Calculated properties

Q: What does ωB97M-V//PBE0-D3(BJ) give for the gas-phase reaction WO3 → WO2 + O (remark: not checked against measurements; spin-contaminated)?
A: The bond dissociation enthalpy at 298 K is 574.9 kJ/mol, the Gibbs energy of reaction at 298 K and 1 bar is 532 kJ/mol, the Gibbs energy of reaction at 500 K and 1 bar is 502 kJ/mol and the Gibbs energy of reaction at 700 K and 1 bar is 473 kJ/mol.

Task: estimate the r2SCAN meta-GGA result for the carbon–carbon complex (CO–CSi) in alpha-quartz SiO2 (space group P3_221) (charge +1, C1 symmetry, atom: the defect's C with the longer distance to its nearest O, with 1 O, 1 C and 1 Si as neighbours).
Answer: on-site force constant (stiffest axis, with all other atoms held) 47.9 eV/Å², on-site force constant (middle axis, with all other atoms held) 39.9 eV/Å² and on-site force constant (softest axis, with all other atoms held) 9.15 eV/Å²